With r²SCAN on HSE06 geometries, we obtain for Fe on In's site in bixbyite In2O3 (Ia-3) (charge +1, spin 2, on the In site with 6 O at a mean 2.19 Å, about C2 symmetry, nucleus: In with 6 O at 2.17 to 2.21 Å, 3.36 Å from the atom with the most spin, mean of 2 alike) an indium-115 quadrupole coupling constant eQV_zz/h of 156 MHz and an atomic spin population (Voronoi partitioning) of 0.003 electrons.
Calculations on an iridium dopant on a gallium site in indium gallium zinc oxide InGaZnO4 (P2/m, No. 10) (Ga and Zn ordered in rows, charge +3, spin 1/2, about Cs symmetry, nucleus: In with 6 O at 2.12 to 2.31 Å, 3.71 Å from the atom with the most spin, mean of 2 alike) with PBEsol on HSE06 geometries (remark: the sign means little, as η is near 1) yield an indium-115 quadrupole coupling constant eQV_zz/h of 159 MHz.